Simulation summary

tetragonal SiTe2 (silicon ditelluride) in I-42d by HSE06 => mean atomic volume 35 Å³/atom
hexagonal MnBe3 (11-20) in P6_3/mmc by r²SCAN => work function Φ 4.6 eV
rhombohedral MgSi2P2Cl2 in R-3m by r²SCAN+rVV10 => mean atomic volume 21 Å³/atom
orthorhombic CuSe2 (copper diselenide) in Pnnm by vdW-DF-cx => net magnetic moment μ 0.0 μB per atom
RbK2InAs2 in Ibam by HSE06 => calculated bandgap energy 1.1 eV
tetragonal Be3SiAs2Se2 in P-4m2 by HSE06 with spin-orbit coupling where it matters, over all directions => electron effective mass m* 0.34 m₀
hexagonal triuranium octoxide by r²SCAN => mass density 8.44 g/cc, signed distance to the hull of all other phases (positive above) 6 meV/atom, energy of cohesion 6.99 eV/atom, total DOS at the Fermi energy 0.52 per eV per atom [measured: U3O8 (phase not stated): density = 8.38 g/cm³ (298 K, orthorhombic)]
monoclinic BaLa2WO7 in P2_1/c by r²SCAN+rVV10 => modulus of rigidity 57 GPa, elastic modulus (E) 146 GPa
tetragonal Li2BiAuO4 in I4/mcm by HSE06 => calculated minimum direct energy gap 2.20 eV, calculated E_gap with SO coupling 1.20 eV, mass density 8.92 g/cc, signed distance to the hull of all other phases (positive above) 283 meV/atom
Cs2TlGaTe4 in C2/c, temperature: 300 by Boltzmann equation in PET-MAD, on a structure that the potential relaxed and DFT didn't => proportion of lattice thermal conductivity due to interband phonon tunnelling at 300 K (Boltzmann transport, machine-learned interatomic potential) 44.63 %, fractional four-phonon scattering rate Γ_4/Γ_tot of heat-carrying phonons at 300 K from the Boltzmann transport equation (BTE) using an ML interatomic potential 14.5 %, thermal-conductivity-weighted median phonon mean free path at 300 K from the BTE with a machine-learning interatomic potential 17.9 nm, κ_lat (a axis, 300 K, MLIP-BTE) 0.24 W/(m·K), MLIP-based phonon thermal conductivity in the b direction at 300 K from Boltzmann transport theory 0.23 W/(m·K), κ_L along c at 300 K (MLIP-BTE) 0.18 W/(m·K)
K2Hf3O6(O2) in P21/m by r²SCAN0, of the electrons alone, at long wavelengths => refractive index anisotropy (Δn) 0.126, refractive index 1.643
orthorhombic Tb3Pd4As4 in Immm by phonons alone in r²SCAN, at 300 K => electron mean free path λ at 300 K (r2SCAN) 4.3 nm
tetragonal LiCaSbSiO6 (1 2 1) in P4_2/n by r²SCAN => surface energy per unit area 1.3 J/m^2
trigonal Hf2CH2 (0001) in P-3m1 by r²SCAN => surface energy per unit area 1.2 J/m^2
hexagonal RhIr2Sn3 in P6_3/mmc by r²SCAN => modulus of rigidity 57 GPa, elastic modulus (E) 154 GPa
MoRu2Zn in Fm-3m by HSE06 => mean atomic volume 14 Å³/atom
orthorhombic Li2Zn2InGaP4 in Pmm2 by r²SCAN => mean atomic volume 18 Å³/atom
hexagonal GaTi3N2 in P6_3/mmc by r²SCAN => net magnetic moment μ 0.0 μB per atom
Sc13Ni4Ga3 in P42/nmc by r²SCAN => modulus of rigidity 33 GPa, elastic modulus (E) 86 GPa
monoclinic LaNdO2(O2) in Cm by r²SCAN => mass density 6.39 g/cc, signed distance to the hull of all other phases (positive above) 3 meV/atom
orthorhombic KSnS2Cl in Pnma by r²SCAN => mass density 3.42 g/cc, signed distance to the hull of all other phases (positive above) 39 meV/atom, energy of cohesion 3.41 eV/atom
hexagonal Mg2HfB6 in P6/mmm by r²SCAN => heat of formation -0.5 eV/atom
LiPd5Ge2 in I4/mcm by a learned potential, on a structure that the potential relaxed and DFT didn't => MLIP-relaxed volume (no DFT relaxation) 14.37 Å³/atom, E_f (MLIP energy and geometry, not DFT-relaxed) -0.500 eV/atom, machine-learned force field energy above the hull of competing phases (MLFF-optimised geometry, not optimised by DFT) 100 meV/atom
Ba5O4 in I4/mmm by optB86b-vdW => mean atomic volume 24 Å³/atom